We ran r²SCAN on HSE06 geometries on Ba on Hf's site next to F on O's site in monoclinic HfO2 in P21/c (charge 0, spin 1/2, on the O site with 3 Hf at a mean 2.08 Å, about C1 symmetry, nucleus: F with 2 Hf at 2.06 to 2.19 Å and 1 Ba at 2.40 Å, part of the defect, 4.95 Å from the atom with the most spin) (remark: this charge is never the stable one; in a test radical the isotropic part was over 25% off the all-electron value) and found that its isotropic ¹⁹F hyperfine coupling a is 0.00 MHz and its axial ¹⁹F hyperfine coupling b (A∥ = a + 2b) is 1.12 MHz.